First-principles data

## gaseous NbCl5(thf), name: pentachloro(tetrahydrofuran)niobium
ωB97M-V//ωB97X-D3(BJ) results
proportion of Cl 3p character in the vertically ionised molecular orbital: 100 %
RMS radius of the orbital vacated by vertical ionization: 2.4 angstrom